Calculated properties

Q: What does DFT-r2SCAN give for Zr4CrC2N3 [I4/mmm, tetragonal] (with the lattice vectors of Zr4TiC2N3)?
A: The avg. NN distance rNN is 2.206 Å and the average of the 6 shortest interatomic distances from the Cr site is 2.268 Å.

Q: What does PBE0 give for Ni3SO6 [R3]?
A: The calculated band gap is 4.2 eV.